First-principles data

1. polar Pca2₁ ZrO2 containing Ho on 6.25% of cation sites together with compensating O-site vacancies on 1.56% of O sites, relaxed lattice parameters and positions (zero stress), one Zr30Ho2O63 SQS, no configurational averaging: r2SCAN+rVV10 (remark: not checked against measurements) Hill-averaged bulk modulus 207 GPa, G_H 100 GPa
2. amorphous In-Ga-Zn-O (In:Ga:Zn = 2:1:2), O atom (bonded to 1 In and 2 Ga; 3.56 Å from the defect) at interstitial H (charge +1; as a hydroxyl; nearest metals Ga at 2.5 Å, Ga at 2.5 Å, Zn at 2.6 Å, In at 2.7 Å and In at 2.7 Å): r²SCAN (remark: not checked against measurements; a learned potential made the glass; includes a lasting rearrangement of the glass; without the cell's charged background, about 0.2 eV higher per unit of positive charge; with the core hole its sign may differ) O 1s binding energy shift without final-state effects, relative to the O average in the defect-free film 0.40 eV, defect-induced initial-state shift in the O 1s binding energy of the same atom -0.14 eV
3. interstitial Fe in a-SiCN:H with 39 at.% H, charge state +1, E_F at midgap, averaged over the lowest-energy site of each cell: HSE06 on r2SCAN geometries (remark: not checked against measurements; the glass is a bond-switching model; the glass settled further in some cells) E_sol vs. isolated Fe atom -1.30 eV
4. AlAs (F-43m), As on Al's site at the Al core of the 90° Shockley partial, Burgers vector 1/6⟨112⟩, line along ⟨110⟩, glide plane (111), core structure: glide set, with the double-period reconstruction, one defect per 16.1 Å of line: r²SCAN distance between As and its closest neighboring atom at the core, charge +2 2.46 Å, Löwdin atomic charge of As at the dislocation core (defect charge state +2) 0.18 e, lowest-energy site to core center distance (q = +2) 1.1 Å, excess Voronoi volume of its most stable site in the clean dislocation core, for charge state +2 1.8 %
5. wurtzite AlN, Ti_Al-Sc_Al, charge -1, spin 1, about Cs symmetry, nucleus: Sc with 4 N at 2.05 to 2.09 Å, part of the defect, 2.85 Å from the atom with the most spin: r2SCAN on HSE06 geometries (remark: transition-metal guests' couplings missed their lab check; the orbital term is left out, and may be large) isotropic ⁴⁵Sc hyperfine coupling constant A_iso -1.62 MHz, anisotropic hyperfine constant b of ⁴⁵Sc (A∥ = a + 2b) 4.63 MHz
6. the transition state of the gas-phase ligand exchange ScBr3 + SiH2I2 → ScBr2I + SiH2BrI, singlet path: ωB97X-D3(BJ) r_Si–Br (forming bond) 2.56 Å, Mayer bond order of the developing silicon–bromine bond 0.59
7. the aqueous cleavage of the Al-O bond of AlF2(H2O)-OAl(OH)2(H2O) (a cluster model of Al2O3) by H3PO4, 3 further explicit waters, etchant at 1 mol/L, a path on which the metal first binds the new group: r2SCAN-D4/SMD//B3LYP-D4 (remark: this method missed its lab check; the change with temperature is unreliable; the metal has fewer neighbors than in many solids, so may react far more easily than its film; the metal may hold too few waters; ωB97M-V's barriers on metals are below measured ones; forms with a further bridge, which can be much lower, were left out) log10 of the reaction rate per bond in 1/s from the Eyring equation at 80 °C with 1 M etchant 7.1, log10 of the reaction rate per bond in 1/s from the Eyring equation at 160 °C with 1 M etchant 8.2
8. Ta at the Cu(001)/TiN(001) coincidence interface, area per solute 0.83 nm², supercell with 13:9 surface cells, rotation angle 33.7°, in-plane strains in TiN of 1.5% and 1.5%: r²SCAN (remark: not checked against measurements; an idealized interface, with no sites tried inside the TiN) ΔE_seg (free surface) for a solute moving from a bulk Cu substitutional site onto the TiN fracture surface, negative if bound 2.91 eV
9. Ti5Si3 (P6_3/mcm), interstitial F diffusion, fastest direction: [001], at 1 bar HF and 1 bar H2, dilute limit, compound formation neglected: r2SCAN + harmonic transition-state theory (remark: not checked against measurements; beyond the dilute limit, so only a formal value) common logarithm of the permeability coefficient in atoms per metre per second at 100 °C 11.8, common logarithm of the permeability coefficient in atoms per metre per second at 400 °C 14.1, common logarithm of the permeability coefficient in atoms per metre per second at 800 °C 15.3
10. Mo3Si (Pm-3n), Ti migration by the vacancy mechanism, on Mo's site, paired with a vacancy of Mo: r²SCAN titanium Bader net charge in the minimum-energy state 1.21 e, magnetic moment of Ti in the lowest-energy state 0 μB, defect-induced volume change upon relaxation, lowest-energy state -6.0 Å3, minimum Ti-Mo distance in the ground state 2.43 Å, minimum Ti-Si distance in the ground state 2.71 Å
11. clean Au(111) surface after uptake of 3.4 F atoms/nm², reaction F(g) → F(surface), 0.87 nm² surface cell: rev-vdW-DF2//r2SCAN+rVV10 (remark: r2SCAN+rVV10 missed its lab check) avg. reaction energy, zero to current coverage -2.87 eV
12. amorphous In-Ga-Zn-O (In:Ga:Zn = 3:1:1), O atom (bonded to 3 In; 4.00 Å from the defect) at an O vacancy with one H 3.4 Å away (charge -1; as H on metal; the missing O was bonded to 2 In, 1 Ga and 1 Zn; the metals nearest to the vacant site are In at 1.9 Å, In at 1.9 Å, In at 2.5 Å, Zn at 2.5 Å and Ga at 3.3 Å): LAK on r2SCAN geometries (remark: such values missed their lab check; a learned potential made the glass; metals trap two of the electrons, and in HSE06 such forms are almost never as stable as charge +1) ¹⁷O NMR quadrupolar coupling parameter C_Q -2.99 MHz
13. Al2Cu (I4/mcm), B atoms dispersed at random in the lattice interstices, concentration of 2.9 per 100 host sites: GGA-PBEsol (remark: the interstitials may not be on their most stable site) density of states at the Fermi level 0.30 states/(eV atom)
14. gallium zinc oxide (amorphous, 1 Ga per 2 Zn), O atom (neighbours Ga at 1.84 Å (which has 4 O), Ga at 1.88 Å (4 O), Zn at 1.95 Å (4 O)), quenched, defect-free, sample ID 4, 1 eV broadening applied, energy calibrant: measured ZnO peak: LAK with a full core hole on r2SCAN geometries (remark: not checked against measurements; a learned potential made the glass) peak absorption cross section at the oxygen K edge (1st peak out of 2) 1.25 Mb, oxygen K-edge photoabsorption cross section at peak 2 of 2 0.38 Mb
15. gallium zinc oxide (amorphous, 2 Ga per 1 Zn), Ga atom (bonded to 4 O and 1 H; to 4 O without the defect; 1.94 Å from the defect) at an O vacancy with two H 3.4 and 5.8 Å away (charge +2; as one H on metal and a hydroxyl; the missing O was bonded to 2 Ga and 1 Zn; the metals nearest to the vacant site are Ga at 1.7 Å, Ga at 2.0 Å, Zn at 2.2 Å, Ga at 3.3 Å and Zn at 3.4 Å): r²SCAN (remark: not checked against measurements; a learned potential made the glass; includes a lasting rearrangement of the glass; without the cell's charged background, about 0.2 eV higher per unit of positive charge; with the core hole its sign may differ) Ga 1s binding energy shift without final-state effects, relative to the Ga average in the defect-free film 1.00 eV, defect-induced initial-state shift in the Ga 1s binding energy of the same atom 0.73 eV
16. ferroelectric orthorhombic HfO2, point defect Ta_Hf, charge -2, spin 1/2, about C1 symmetry, nucleus: Ta with 6 O at 2.06 to 2.37 Å, part of the defect and with the most spin: PBEsol on HSE06 geometries (remark: transition-metal guests' couplings missed their lab check; this charge is never the stable one; the electron may be partly the host's own; the orbital term is left out, and may be large; the isotropic part lacks core polarization) axial component b of the ¹⁸¹Ta hyperfine tensor (A∥ = A_iso + 2b) 46.0 MHz
17. cluster of 4 Mg atoms on Ir(111), unreacted on the surface: GGA-PBEsol (remark: the same calculation in r2SCAN+rVV10 missed its lab check) energy of the non-flat (heaped or upright) geometry referenced to the flat-lying geometry 1.83 eV
18. 4H-SiC(0001), with one H on each top Si atom, etch step (*C)2SiF2 + HF(g) + H2O(g) → (*C)SiF3 + *CH + H2O(g) (HF breaking the Si-C back bond, with H2O as the proton's relay; once the site has reacted with 1 HF), 0.98 nm² cell: r2SCAN+rVV10 (remark: on the hexagonally stacked one of this polytype's two terraces; other bonds change too) theoretical E_g (thin slab with surface states, after the step, any gaseous product desorbed) 2.83 eV
19. gas-phase ion-pair formation e⁻ + SiCl3(hmds) → SiCl3⁻ + hmds⁺ (rearranged) + e⁻, hmds: bis(trimethylsilyl)amido: B2GP-PLYP-D3(BJ)//ωB97X-D3(BJ) (remark: not checked against measurements) thermochemical onset at 0 K 7.60 eV
20. surface-bound AlH(CH3)Cl on aluminum-terminated Ni2Al3(10-11): rev-vdW-DF2 shortest adsorbate-surface Al-Al bond length 2.54 Å, nearest surface Al distance from adsorbate Cl 2.40 Å, nearest surface Al distance from adsorbate H 1.74 Å, intra-adsorbate Al–C bond length 1.96 Å, intra-adsorbate C–H bond length 1.10 Å, intra-adsorbate Al–Cl bond length 2.37 Å
21. hydroxylated bixbyite In2O3(111), OH_br density = 3.4 nm⁻² (br = bridging), reaction O-H* + WF6 → O-WF5* + HF (first ligand exchange), 1.78 nm² surface cell: RPBE//r2SCAN+rVV10 (remark: not checked against measurements; other bonds change too) adsorption energy of the reactant before it reacts (negative values mean binding) -0.27 eV, reaction energy from separated reactants to separated products -0.25 eV, E(adsorbed products) − E(separated reactants), before desorption -0.79 eV, desorption energy of the volatile product 0.54 eV
22. AlInP2 (P-4m2), point defect As_Al: HSE upper limit of the stable charge-state range 2 e, lowest charge state that is stable -1 e
23. indium gallium oxide (amorphous, 2 In per 1 Ga), In atom (bonded to 6 O; 2.38 Å from the defect) at interstitial H (charge -1; as a hydroxyl; nearest metals In at 2.1 Å, In at 2.4 Å, In at 2.4 Å, In at 2.7 Å and In at 2.8 Å): r²SCAN (remark: not checked against measurements; a learned potential made the glass; the structure isn't a minimum in HSE06; it may ionize in a larger cell; metals trap two of the electrons, and in HSE06 such forms are almost never as stable as charge +1; without the cell's charged background, about 0.2 eV higher per unit of positive charge; with the core hole its sign may differ) In 1s binding energy shift without final-state effects, relative to the In average in the defect-free film -0.03 eV, defect-induced initial-state shift in the In 1s binding energy of the same atom 0.21 eV
24. a single Os adatom on Ni(100): r2SCAN+rVV10 (remark: this method missed its lab check on barriers) lowest-barrier direction's hop activation energy 1.095 eV, surface exchange barrier 1.028 eV
25. IrSi (Pnma), Ge diffusing by the vacancy mechanism, Si sublattice, paired with V_Si, lattice parameters b < a < c: RPBE on r2SCAN geometries (remark: not checked against measurements) solute–vacancy binding energy (positive = attractive) 0.12 eV
26. low-cristobalite SiO2(101) (single-silanol coverage: 4.9 nm⁻²), band of the Al-O stretch of OH bonded to Al and Hf (mixed with the Hf-O stretch of OH bonded to Al and Hf; Hf-O stretch of OH bonded to Hf and Si; one mode per cell) at the reacting site after the step Hf-O-H* + AlMe3 → Hf-O-AlMe2* + CH4 (earlier: HfCl4 binds at O-H and loses Cl as HCl, then H2O replaces the grafted group's Cl with OH, releasing HCl (three times)), cell area 1.6 nm²: r2SCAN+rVV10 (remark: such values missed their lab check in r2SCAN+rVV10; the product may have lower forms; less sure, as it couples to atoms that were held) harmonic wavenumber 441 cm⁻¹, harmonic freq. (deuterated, H → D) 412 cm⁻¹
27. a parallel bilayer of CdI2-type ZnBr2 on SnS2 in AbC CaB stacking, sites lettered from the bottom, anions in capitals, strained to a common lattice: optB86b-vdW (remark: not checked against measurements) ΔV (top vacuum − bottom vacuum) 30.9 mV
28. amorphous In-Ga-Zn-O (In:Ga:Zn = 2:3:1), O atom (bonded to 2 Ga and 1 Zn; 3.37 Å from the defect) at interstitial H (charge -1; as a hydroxyl; nearest metals Ga at 2.3 Å, Zn at 2.5 Å, Zn at 2.8 Å, Ga at 2.9 Å and In at 2.9 Å): HSE06 on r2SCAN geometries (remark: such values missed their lab check; a learned potential made the glass; it may ionize in a larger cell; metals trap two of the electrons, and in HSE06 such forms are almost never as stable as charge +1) ¹⁷O NMR quadrupolar coupling parameter C_Q 6.11 MHz
29. Ge4SeS3 (P-1), interstitial Al, an ordered alloy: r2SCAN+rVV10 Al–S nearest-neighbour bond length for charge +3 2.25 Å, Al–S nearest-neighbour bond length for charge +2 2.23 Å, Al–S nearest-neighbour bond length for charge +1 2.23 Å
30. [Sb(C6H4O7)(H2O)2]⁻ in aqueous solution, roughly square pyramidal, singlet, ligand bound by 1 alcohol O and 2 carboxyl O; ligand, in any protonation state: citrate: ωB97M-V/SMD//B3LYP-D4 with no outer waters IAO net charge q(Sb) 1.66 e, IAO-based charge of coordinated citrate -2.83 e, average net charge per water ligand from IAO population analysis 0.09 e, intrinsic atomic orbital (IAO) charge of the most positive hydrogen 0.430 e
31. diamond cubic Si (Fd-3m), Bi on Si's site next to interstitial Si, net spin 1 μB at charge +2 and 0 μB at charge +1, in a metastable form at charge +2: HISS (remark: one charge is never the lowest (negative U); the pair isn't bound at some charges; such values missed their lab check) vertical optical emission energy, conduction band to defect, charge +2 before capture 0.72 eV, E_abs for hole photoemission to the valence band from q = +2 (vertical) 0.70 eV
32. orthorhombic antipolar Hf0.5Zr0.5O2 (space group No. 61, Pbca) containing holmium on 12.5% of its cation sites and charge-balancing oxygen vacancies on 3.12% of its O sites, relaxed lattice parameters and positions (zero stress), one Hf14Zr14Ho4O62 SQS, no configurational averaging: LDA (remark: not checked against measurements) relative energy with respect to the ferroelectric Pca2_1 phase 0.0 meV per formula unit